DFT results

compound	space group	method	remark	result
In2IBr	P-1	r2SCAN+D3(BJ)	doubtful: it relaxed to a cell whose proportions differ from the given one's by over 8%	Voigt–Reuss–Hill shear modulus 6.96 GPa; Young's modulus (Voigt–Reuss–Hill average) 17.94 GPa; ν_VRH 0.289
Sr2SiO4	I4/mmm	rigid-ion Morse (force field)	-	Voigt–Reuss–Hill shear modulus 54.20 GPa; Young's modulus (Voigt–Reuss–Hill average) 143.1 GPa; second-order elastic constant C11 162.0 GPa; second-order elastic constant C12 103.4 GPa; second-order elastic constant C13 116.2 GPa; second-order elastic constant C33 210.8 GPa
Ta2VMnCo2	C2/m	MACE-MPA-0 (machine-learned potential)	-	Voigt–Reuss–Hill shear modulus 78.34 GPa; Young's modulus (Voigt–Reuss–Hill average) 207.6 GPa; ν_VRH 0.325; polycrystalline longitudinal sound velocity 4.981 km/s; polycrystalline transverse sound velocity 2.536 km/s; θ_D from the mean sound velocity 357.0 K
Na2YScS4	P2/m	MACE-MPA-0 (machine-learned potential)	-	Voigt–Reuss–Hill shear modulus 27.35 GPa; Young's modulus (Voigt–Reuss–Hill average) 67.86 GPa; ω_max(Γ) of the simulation cell 293.9 cm-1; ν_VRH 0.240; polycrystalline longitudinal sound velocity 5.234 km/s; polycrystalline transverse sound velocity 3.060 km/s
HfTaSi2C4	P3m1	SevenNet-0 (machine-learned potential)	-	Voigt–Reuss–Hill shear modulus 66.94 GPa; Young's modulus (Voigt–Reuss–Hill average) 182.2 GPa; second-order elastic constant C11 321.3 GPa; second-order elastic constant C12 157.7 GPa; second-order elastic constant C13 156.8 GPa; second-order elastic constant C33 381.9 GPa
InGa2SbAs2	Cm	GGA-PBEsol	-	Voigt–Reuss–Hill shear modulus 32.56 GPa; Young's modulus (Voigt–Reuss–Hill average) 82.26 GPa; ν_VRH 0.263; empirically estimated Vickers hardness 4.917 GPa; polycrystalline longitudinal sound velocity 4.279 km/s; polycrystalline transverse sound velocity 2.426 km/s
MgScIrCu	F-43m	MACE-MPA-0 (machine-learned potential)	-	Voigt–Reuss–Hill shear modulus 35.66 GPa; Young's modulus (Voigt–Reuss–Hill average) 96.92 GPa; second-order elastic constant C11 133.3 GPa; second-order elastic constant C12 105.2 GPa; second-order elastic constant C44 65.23 GPa; ν_VRH 0.359
Pb3MgSe4	P4/mmm	GFN1-xTB (tight binding)	-	Voigt–Reuss–Hill shear modulus 36.19 GPa; Young's modulus (Voigt–Reuss–Hill average) 94.65 GPa; second-order elastic constant C11 131.8 GPa; second-order elastic constant C12 96.98 GPa; second-order elastic constant C13 26.03 GPa; second-order elastic constant C33 177.3 GPa
CuHg2GaTeS3	P1	PET-OMat-S (machine-learned potential)	-	Voigt–Reuss–Hill shear modulus 21.25 GPa; Young's modulus (Voigt–Reuss–Hill average) 56.08 GPa; ω_max(Γ) of the simulation cell 301.3 cm-1; mixing enthalpy with respect to I-4 CuHg2GaTe4 and I-4 CuHg2GaS4 19.84 meV/atom; ν_VRH 0.320; polycrystalline longitudinal sound velocity 3.559 km/s
Pb4SSe2Te	P2/m	GGA-PBEsol	-	Voigt–Reuss–Hill shear modulus 29.11 GPa; Young's modulus (Voigt–Reuss–Hill average) 73.62 GPa; ν_VRH 0.265; polycrystalline longitudinal sound velocity 3.329 km/s; polycrystalline transverse sound velocity 1.883 km/s; θ_D from the mean sound velocity 203.0 K
Li4CuNCl2	Immm	PET-OMat-S (machine-learned potential)	-	Voigt–Reuss–Hill shear modulus 20.70 GPa; Young's modulus (Voigt–Reuss–Hill average) 52.37 GPa; ν_VRH 0.265; polycrystalline longitudinal sound velocity 5.299 km/s; polycrystalline transverse sound velocity 2.995 km/s; θ_D from the mean sound velocity 394.8 K
NbNiGe	I4/mmm	PET-OMat-S (machine-learned potential)	-	Voigt–Reuss–Hill shear modulus 86.25 GPa; Young's modulus (Voigt–Reuss–Hill average) 222.8 GPa; relative energy E_rel (reference: P4/nmm structure) 20.67 meV/atom; ν_VRH 0.292; polycrystalline longitudinal sound velocity 5.865 km/s; polycrystalline transverse sound velocity 3.181 km/s
WMo2Mn	F-43m	MACE-MPA-0 (machine-learned potential)	-	Voigt–Reuss–Hill shear modulus 103.2 GPa; Young's modulus (Voigt–Reuss–Hill average) 272.1 GPa; second-order elastic constant C11 381.4 GPa; second-order elastic constant C12 183.7 GPa; second-order elastic constant C44 106.2 GPa; ν_VRH 0.318
Be2CuInS4	I-42m	PET-MAD-S 1.6 (machine-learned potential)	-	Voigt–Reuss–Hill shear modulus 40.35 GPa; Young's modulus (Voigt–Reuss–Hill average) 104.3 GPa; second-order elastic constant C11 115.8 GPa; second-order elastic constant C12 61.56 GPa; second-order elastic constant C13 68.22 GPa; second-order elastic constant C33 126.5 GPa
Sc2AlGa	P4/mmm	PET-OMAD-S (machine-learned potential)	-	Voigt–Reuss–Hill shear modulus 40.06 GPa; Young's modulus (Voigt–Reuss–Hill average) 102.5 GPa; second-order elastic constant C11 164.2 GPa; second-order elastic constant C12 -1.23 GPa; second-order elastic constant C13 69.00 GPa; second-order elastic constant C33 96.09 GPa
BaSrCu2P2	P-3m1	PET-OMAD-S (machine-learned potential)	-	Voigt–Reuss–Hill shear modulus 41.74 GPa; Young's modulus (Voigt–Reuss–Hill average) 102.9 GPa; second-order elastic constant C11 133.1 GPa; second-order elastic constant C12 34.76 GPa; second-order elastic constant C13 38.13 GPa; second-order elastic constant C33 95.09 GPa